Simulation summary

Task: estimate the transition-state theory with Eckart tunneling on PW6B95-D3(BJ)//ωB97X-D3(BJ) result for the metathesis reaction SiCl(CH₃)₃ + BH₃ → SiHCl(CH₃)₂ + BH₂CH₃ in the gas phase (remark: not checked against measurements).
Answer: base-10 logarithm of the limiting high-pressure rate constant k∞ in cm³ molecule⁻¹ s⁻¹ at 100 °C -19.8, base-10 logarithm of the limiting high-pressure rate constant k∞ in cm³ molecule⁻¹ s⁻¹ at 200 °C -18.5, base-10 logarithm of the limiting high-pressure rate constant k∞ in cm³ molecule⁻¹ s⁻¹ at 300 °C -17.7 and base-10 logarithm of the limiting high-pressure rate constant k∞ in cm³ molecule⁻¹ s⁻¹ at 400 °C -17.1

Q: What does transition-state theory with Eckart tunneling on PW6B95-D3(BJ)//ωB97X-D3(BJ) give for the gas-phase ligand exchange Ru(CH3)Cp(CO)2 + SiH2Cl2 → RuCpCl(CO)2 + SiH2ClCH3 (remark: not checked against measurements; part of the path wasn't followed, so the barrier may be higher)?
A: The base-10 logarithm of the limiting high-pressure rate constant k∞ in cm³ molecule⁻¹ s⁻¹ at 100 °C is -32.5, the base-10 logarithm of the limiting high-pressure rate constant k∞ in cm³ molecule⁻¹ s⁻¹ at 200 °C is -28.8, the base-10 logarithm of the limiting high-pressure rate constant k∞ in cm³ molecule⁻¹ s⁻¹ at 300 °C is -26.4 and the base-10 logarithm of the limiting high-pressure rate constant k∞ in cm³ molecule⁻¹ s⁻¹ at 400 °C is -24.6.

Task: estimate the transition-state theory with Eckart tunneling on CCSD(T)//ωB97X-D3(BJ) result for the metathesis reaction SiH₂I₂ + AlCl₃ → SiHClI₂ + AlHCl₂ in the gas phase (remark: not checked against measurements; its basis overbinds saddles with such heavy atoms, so the barrier is probably too low).
Answer: base-10 logarithm of the limiting high-pressure rate constant k∞ in cm³ molecule⁻¹ s⁻¹ at 100 °C -25.3, base-10 logarithm of the limiting high-pressure rate constant k∞ in cm³ molecule⁻¹ s⁻¹ at 200 °C -23.2, base-10 logarithm of the limiting high-pressure rate constant k∞ in cm³ molecule⁻¹ s⁻¹ at 300 °C -21.9 and base-10 logarithm of the limiting high-pressure rate constant k∞ in cm³ molecule⁻¹ s⁻¹ at 400 °C -20.9

Task: estimate the transition-state theory with Eckart tunneling on ωB97M-V//ωB97X-D3(BJ) result for WF₆ + Si₂H₆ → W(SiH₃)F₅ + SiH₃F (silylation, gas phase) (remark: not checked against measurements).
Answer: base-10 logarithm of the limiting high-pressure rate constant k∞ in cm³ molecule⁻¹ s⁻¹ at 100 °C -41.9, base-10 logarithm of the limiting high-pressure rate constant k∞ in cm³ molecule⁻¹ s⁻¹ at 200 °C -36.1, base-10 logarithm of the limiting high-pressure rate constant k∞ in cm³ molecule⁻¹ s⁻¹ at 300 °C -32.3 and base-10 logarithm of the limiting high-pressure rate constant k∞ in cm³ molecule⁻¹ s⁻¹ at 400 °C -29.6